DFT results

formula; space group; system; functional; remark; transverse sound velocity vt of the polycrystalline aggregate [km/s]; Debye temperature from elastic constants [K]
Fe7Pt3PdNi3; P4mm, No. 99; in the Fe7Co3PdNi3 lattice; DFT-PBEsol; -; 3.244; 482.9
Mo2RhPt; Cmmm; -; DFT-PBEsol; -; 3.473; 470.4
InAl3STe5; Cm, No. 8; -; rVV10; -; 1.734; 182.5
SrMg2Te3; P-3m1, No. 164; -; DFT-PBEsol; -; 2.295; 247.1
SnPb2STe2; C2/m; C2/m order; PET-OMat-S (machine-learned potential); -; 1.685; 176.7
Pb2LaBiO6; C2/m, No. 12; -; DFT-r2SCAN; doubtful: two programs disagree under PBEsol; 2.155; 281.3
NbWIrCu; Pmm2, No. 25; -; DFT-PBEsol; -; 2.344; 321.4
Mn5Fe2Co7; P4/mmm; -; DFT-PBEsol; -; 3.658; 543.8
PbCdSn2Se4; P-1; -; PET-MAD-S 1.6 (machine-learned potential); -; 1.879; 208.9
MnZnF4; P-1, No. 2; -; PET-OMat-S (machine-learned potential); not the ground state; 2.567; 367.5
BaSrMg2Ag2; Cmcm; -; PET-MAD-S 1.6 (machine-learned potential); -; 1.806; 193.5
LaAg2AlPb; I41/amd, No. 141; -; PET-MAD-S 1.6 (machine-learned potential); -; 1.786; 208.8
PtCo2Ni9; P4/mmm, No. 123; at a pressure of 4 GPa; DFT-r2SCAN; -; 3.118; 468.6
TaNi4; R-3m; -; DFT-r2SCAN; -; 2.391; 346.6
IrCo2PdGa4; R-3m, No. 166; -; DFT-r2SCAN; -; 2.388; 337.8
NbMoC2; P-6, No. 174; -; PET-OMat-S (machine-learned potential); -; 4.633; 688.6